Calculated properties

MoVN₂ (P3m1) | DFT-LDA | density of states N(E) averaged over approximately EF ± 0.2 eV: 0.401 states/eV per atom
Si₄C₃Ge (P3m1), P = 4.5 GPa | GFN1-xTB (tight binding) | density of states N(E) averaged over approximately EF ± 0.2 eV: 0.205 states/eV per atom